Computed values

Within a mean-field microkinetic model on rev-vdW-DF2 (worse than guessing on published processes), thermal ALD of ZrAl3 on Al-terminated D023-ZrAl3(110) from Zr(N(CH3)2)4, then AlI3, then H2 (doses: 10 Pa for 2 s then 100 Pa for 10 s then 100 Pa for 10 s, with 5 s purges) (remark: this model missed its lab check; growth from the precursor alone may be false; the model has no sink for the precursor's carbon, so any that stays limits growth; saturation is unsure, as dense layers rebuild the surface; etching, with solid ZrC favoured; that may be false, as this functional puts deposition too far uphill; the precursor alone deposits more if its residues can form a compound; not yet steady; etching may be this functional's error) is found to have a net Al growth per cycle (300 °C) of -0.58 atoms/nm² and a net Zr growth per cycle (300 °C) of -0.20 atoms/nm². Within a mean-field microkinetic model on r2SCAN+rVV10//rev-vdW-DF2 (worse than guessing on published processes), thermal ALD of RuAl on Al/Ru-terminated RuAl(110) from Ru(EtCp)2, then Al(CH3CH(CH2)CH3)3 (doses: 10 Pa for 2 s then 100 Pa for 10 s, with 5 s purges) (remark: this model missed its lab check; the model has no sink for the precursor's carbon, so any that stays limits growth; the slab's lower magnetic state isn't used; no growth of RuAl, with solid C favoured; that may be false, as this functional puts deposition too far uphill) is found to have a net Al growth per cycle (100 °C) of 0.00 atoms/nm², a net Ru growth per cycle (100 °C) of 0.00 atoms/nm², a net Al growth per cycle (300 °C) of 0.00 atoms/nm², a net Ru growth per cycle (300 °C) of 0.00 atoms/nm², a net Al growth per cycle (400 °C) of 0.22 atoms/nm² and a net Ru growth per cycle (400 °C) of 0.00 atoms/nm². Within a mean-field microkinetic model on rev-vdW-DF2 (worse than guessing on published processes), thermal ALD of CuAl on Al/Cu-terminated η2-CuAl(001) (axes b < c < a) from [Cu(iPr-amd)]2, then AlH(CH3)2 (doses: 10 Pa for 2 s then 100 Pa for 10 s, with 5 s purges, iPr-amd: N,N'-diisopropylacetamidinate) (remark: this model missed its lab check; growth from the precursor alone may be false; the precursor already loosens a ligand as it lands; the model has no sink for the precursor's carbon, so any that stays limits growth; the cycles deposit an excess of the co-reactant's metal, off the film's composition, with solid AlN favoured; the co-reactant alone keeps depositing its own metal) is found to have a net Al growth per cycle (300 °C) of 840000 atoms/nm² and a net Cu growth per cycle (300 °C) of 4.7 atoms/nm². Within a mean-field microkinetic model on optB88-vdW//rev-vdW-DF2 (worse than guessing on published processes), thermal ALD of Al3Sc on Al/Sc-terminated Al3Sc(111) from Sc(acac)3, then Al(CH3)3 (doses: 10 Pa for 2 s then 100 Pa for 10 s, with 5 s purges, acac: acetylacetonate) (remark: this model missed its lab check; the model has no sink for the precursor's carbon, so any that stays limits growth; the cycles deposit an excess of the co-reactant's metal, with solid C favoured; the co-reactant alone keeps depositing its own metal; not yet steady) is found to have a net Al growth per cycle (400 °C) of 1.6 atoms/nm². Within a mean-field microkinetic model on rev-vdW-DF2 (worse than guessing on published processes), thermal ALD of NiAl on Al-terminated NiAl(100) from Ni(iPr-dad)2, then Al(CH3)3 (doses: 10 Pa for 2 s then 100 Pa for 10 s, with 5 s purges, iPr-dad: 1,4-diisopropyl-1,4-diazabutadiene) (remark: this model missed its lab check; the model has no sink for the precursor's carbon, so any that stays limits growth; the cycles deposit an excess of the co-reactant's metal, with solid C favoured; the co-reactant alone keeps depositing its own metal) is found to have a net Al growth per cycle (400 °C) of 3.6 atoms/nm² and a net Ni growth per cycle (400 °C) of 0.00 atoms/nm². thermal ALD of CoAl on Al/Co-terminated CoAl(110) from Co(tmeda)Cl2, then Al(C2H5)3 (doses: 10 Pa for 2 s then 100 Pa for 10 s, with 5 s purges, tmeda: tetramethylethylenediamine) was studied in a mean-field microkinetic model on rev-vdW-DF2 (worse than guessing on published processes) (remark: this model missed its lab check; the model has no sink for the precursor's carbon, so any that stays limits growth; the cycles deposit an excess of the co-reactant's metal, with solid C favoured; the co-reactant alone keeps depositing its own metal), where its net Al growth per cycle (300 °C) equals 2.4 atoms/nm² and its net Co growth per cycle (300 °C) equals 0.00 atoms/nm². thermal ALD of CuAl2 on Al/Cu-terminated θ-CuAl2(101) from [CuI]3, then Al(N(CH3)2)3, then H2 (doses: 10 Pa for 2 s then 100 Pa for 10 s then 100 Pa for 10 s, with 5 s purges) was studied in a mean-field microkinetic model on r2SCAN+rVV10//rev-vdW-DF2 (worse than guessing on published processes) (remark: this model missed its lab check; growth may be false or begin too cold, as the functionals may put it too far downhill; growth from the precursor alone may be false; saturation is unsure, as dense layers rebuild the surface; unlimited, CVD-like growth from an endless supply of gas, off the film's composition, with solid C favoured), where its net Al growth per cycle (200 °C) equals 0.00 atoms/nm² and its net Cu growth per cycle (200 °C) equals 6900 atoms/nm².